{"compound": "Ba2O6SnZr", "space_group": "Fm-3m", "system": "under 6 GPa", "method": "DFT-r2SCAN", "volume [Å^3/atom]": 14.0}
{"compound": "GeSeSn2Te2", "space_group": "P-3m1", "system": "under biaxial strain of -1.5% in the (10-10) plane, other dimensions fixed", "method": "DFT-PBE", "mean nearest-neighbor separation [angstrom]": 2.988, "shortest Sn–X distance (X in the first shell) [angstrom]": 2.994, "longest Sn–neighbour distance in the first coordination sphere [angstrom]": 3.152}
{"compound": "AlGaNP", "space_group": "Pmm2", "method": "DFT-PBE", "ΔE_f [eV atom⁻¹]": -0.48}
{"compound": "ordered Cs0.5Rb0.5I4", "space_group": "Pc", "system": "under biaxial strain of +2% in the (001) plane", "method": "HSE06@PBE", "theoretical direct band gap [eV]": 2.656}